Computed values

With r2SCAN, we obtain for Ni₃Pt [#12] a Pt local moment of 0.29 μ_B.
Calculations on NaPbNpBr6 [P-31c] with r2SCAN+rVV10 yield a Np local moment of 3.76 μ_B.
With r2SCAN+U, we obtain for BaCo₂F₆ [#162] a Co local moment of 2.65 μ_B and a F local moment of 0.05 μ_B.
With r2SCAN+rVV10, we obtain for C10H10MnN4O10 [P21/c] a Mn local moment of 4.26 μ_B.
With r2SCAN, we obtain for CoFeTi₄ [#65] a Fe local moment of 1.34 μ_B and a Co local moment of 1.31 μ_B.
With r2SCAN+rVV10, we obtain for NiMnSnSe3 [P21/m] a Ni local moment of -0.52 μ_B and a Mn local moment of 4.21 μ_B.
With r2SCAN+rVV10, we obtain for Cs2NpCl4F2 [C2/m] a Np local moment of 2.51 μ_B.
Calculations on MnCo2Ni5 [Fmm2] with r2SCAN yield a Mn local moment of 3.52 μ_B and a Co local moment of 2.03 μ_B.
With r2SCAN+rVV10, we obtain for Ag₃Cl₆I₂Th [#12] an I local moment of 0.07 μ_B.
With r2SCAN, we obtain for InCr4Se8 [F-43m] a Cr local moment of 2.88 μ_B.
Calculations on CuPuBr5 [C2/c] with r2SCAN+U+rVV10 yield a Cu local moment of -0.09 μ_B and a Pu local moment of 4.16 μ_B.
Calculations on Ga₃ZnZr₂ [#166] with r2SCAN yield a Zr local moment of 0.19 μ_B.
Calculations on O₆Pa₂V [#58] with r2SCAN yield a Pa local moment of 0.16 μ_B and a V local moment of 1.94 μ_B.
With r2SCAN, we obtain for PbEuCu2F8 [I422] a Eu local moment of 6.32 μ_B, a Cu local moment of -0.59 μ_B and a F local moment of -0.04 μ_B.
With r2SCAN, we obtain for U2TiS5 [Pnma] a U local moment of 2.43 μ_B and a Ti local moment of 0.42 μ_B.
Calculations on FePt3 [Pmmm] with r2SCAN yield a Fe local moment of 3.43 μ_B. In experiments on FePt3 (Pm-3m), the ordered moment is 3.3 μB (for Fe).